We ran PET-OMat-S (machine-learned potential) on VMnFeGa in F-43m (remark: without LO-TO splitting) and found that its maximum zone-center phonon frequency (no LO-TO splitting) is 266 cm^-1.
When YZn2Ga2 in No. 129 is calculated with GGA-PBEsol (remark: without LO-TO splitting), the maximum zone-center phonon frequency (no LO-TO splitting) is 267 cm^-1.
When MgCd2ZnS4 in R3m is calculated with SevenNet-l3i5+D3(BJ) (machine-learned potential) (remark: without LO-TO splitting), the maximum zone-center phonon frequency (no LO-TO splitting) is 375 cm^-1.
When Fe2CoNi in No. 47 is calculated with EAM (force field) (remark: without LO-TO splitting), the maximum zone-center phonon frequency (no LO-TO splitting) is 297 cm^-1.
We ran GGA-PBEsol on IrAu2Zn5 in I4/mmm (remark: without LO-TO splitting) and found that its maximum zone-center phonon frequency (no LO-TO splitting) is 197 cm^-1.
When Ba2ZnAl in No. 160 is calculated with GGA-PBEsol (remark: without LO-TO splitting), the maximum zone-center phonon frequency (no LO-TO splitting) is 236 cm^-1.
When Y3Co2Zn in No. 123 is calculated with GGA-PBEsol (remark: without LO-TO splitting), the maximum zone-center phonon frequency (no LO-TO splitting) is 200 cm^-1.
We ran GGA-PBEsol on Hf2PdSi2 in No. 71 (remark: without LO-TO splitting) and found that its maximum zone-center phonon frequency (no LO-TO splitting) is 465 cm^-1.
We ran PET-MAD-S 1.6 (machine-learned potential) on MgScS2 in R-3m (remark: without LO-TO splitting) and found that its maximum zone-center phonon frequency (no LO-TO splitting) is 318 cm^-1.
When Zr4FeCu3 in No. 123 is calculated with r²SCAN (remark: doubtful; without LO-TO splitting), the maximum zone-center phonon frequency (no LO-TO splitting) is 207 cm^-1.
We ran GGA-PBEsol on V4MoMn5 in No. 123 (remark: without LO-TO splitting) and found that its maximum zone-center phonon frequency (no LO-TO splitting) is 375 cm^-1.
When Zr4NO in No. 109 is calculated with SevenNet-0 (machine-learned potential) (remark: without LO-TO splitting), the maximum zone-center phonon frequency (no LO-TO splitting) is 512 cm^-1.
When Zr2W2C3 in R-3m is calculated with PET-OMat-S (machine-learned potential) (remark: without LO-TO splitting), the maximum zone-center phonon frequency (no LO-TO splitting) is 654 cm^-1.
We ran GGA-PBEsol on AgSn2Bi in No. 11 (remark: without LO-TO splitting) and found that its maximum zone-center phonon frequency (no LO-TO splitting) is 124 cm^-1.
We ran MACE-MPA-0 (machine-learned potential) on Hf2Co3Si4 in No. 14 (remark: without LO-TO splitting) and found that its maximum zone-center phonon frequency (no LO-TO splitting) is 424 cm^-1.
We ran PET-OMAD-S (machine-learned potential) on Ti4AuIn3 in No. 123 (remark: without LO-TO splitting) and found that its maximum zone-center phonon frequency (no LO-TO splitting) is 232 cm^-1.
We ran PET-OMat-S (machine-learned potential) on TiCoAl2 in R-3m (remark: without LO-TO splitting) and found that its maximum zone-center phonon frequency (no LO-TO splitting) is 332 cm^-1.
We ran GGA-PBEsol on Cd4HgS2Se3 in No. 160 (remark: without LO-TO splitting) and found that its maximum zone-center phonon frequency (no LO-TO splitting) is 282 cm^-1.
When AgTeF6 in No. 225 is calculated with PET-MAD-S 1.6 (machine-learned potential) (remark: without LO-TO splitting), the maximum zone-center phonon frequency (no LO-TO splitting) is 454 cm^-1.
We ran LDA on Fe2Al in No. 164 (remark: without LO-TO splitting) and found that its maximum zone-center phonon frequency (no LO-TO splitting) is 353 cm^-1.
We ran rVV10 on Li2TeCl6 in No. 162 (remark: without LO-TO splitting) and found that its maximum zone-center phonon frequency (no LO-TO splitting) is 304 cm^-1.
When Ba3In4Ge2 in No. 12 is calculated with PET-OMat-S (machine-learned potential) (remark: without LO-TO splitting), the maximum zone-center phonon frequency (no LO-TO splitting) is 152 cm^-1.
When In8Sn3 in C2/m is calculated with MACE-MPA-0 (machine-learned potential) (remark: doubtful: it relaxed to a cell whose proportions differ from the given one's by over 8%; without LO-TO splitting), the maximum zone-center phonon frequency (no LO-TO splitting) is 99 cm^-1.
We ran LDA on ScSbSe3 in No. 160 (remark: without LO-TO splitting) and found that its maximum zone-center phonon frequency (no LO-TO splitting) is 273 cm^-1.